We ran HISS on Al_C at a C dangling-bond site backed by three Si atoms near the SiO2/4H-SiC{0001} interface (0.9 Å deep in 4H-SiC, interface 2, C-face (000-1) 4H-SiC/SiO2) (remark: one site in one model; includes a wider rearrangement of the stack; its depth differs with its charge; a hybrid's energy for a metal is a doubtful reference; not checked against measurements) and found that its passivation reaction energy (negative if exothermic) exchanging atoms with fcc Al and graphite (Fermi level at mid-gap of 4H-SiC) is 3.26 eV.